Simulation summary

Task: estimate the r2SCAN+rVV10 result for the band of the Si-O stretch of OH bonded to Si (mixed with the bend of OH bonded to Si; motion of the slab's own bonds; the higher in wavenumber of 2 such; one mode per cell) at the reacting site before the step O-H* + SiMe3(OEt) → O-SiMe2(OEt)* + CH4 on amorphous SiO2 with 4.1 OH per nm² (1.5 nm² cell) (remark: one small patch, and a learned potential made the glass).
Answer: average interatomic distance in the bonds that stretch 1.596 angstrom, Cartesian interatomic force constant along the bond 32.1 eV/Å² and share of the assigned vibration in the band 46 %